Computed values

Mn5FeGe3 in P63/mcm, (10-10) surface by r2SCAN meta-GGA -> E_ads(H) from r2SCAN -0.57 eV, E_ads(N) from r2SCAN -0.26 eV, r²SCAN adsorption energy difference ΔE_H* − ΔE_N* -0.31 eV
alpha-WB, (112) face, slab: large by r2SCAN meta-GGA -> E_ads(H) from r2SCAN -0.21 eV
Ti2Ni3Si in P63/mmc, (0001) surface by r2SCAN meta-GGA -> E_ads(H) from r2SCAN -0.60 eV, energy of adsorption of OH (r²SCAN meta-GGA) -1.32 eV, r2SCAN adsorption energy of H relative to that of OH 0.72 eV
Ni₁₅O₁₆ in #166, (10-14) face by r2SCAN meta-GGA -> E_ads(H) from r2SCAN -1.15 eV, E_ads(S) from r2SCAN 0.76 eV, r²SCAN adsorption energy difference ΔE_H* − ΔE_S* -1.91 eV
Co5Ir3 in C2/c, (20-1) surface by r2SCAN meta-GGA -> E_ads(H) from r2SCAN -0.656 eV
GdNi₂Sn in #51, (001) face by r2SCAN meta-GGA -> E_ads(H) from r2SCAN -0.066 eV
Er₂Rh₃Ga₅ in #72, (101) face by r2SCAN meta-GGA -> E_ads(H) from r2SCAN -0.53 eV, E_ads(S) from r2SCAN -1.932 eV, r²SCAN adsorption energy difference ΔE_H* − ΔE_S* 1.40 eV
NbSi in #63, (101) face, slab: large by r2SCAN meta-GGA -> E_ads(H) from r2SCAN -0.098 eV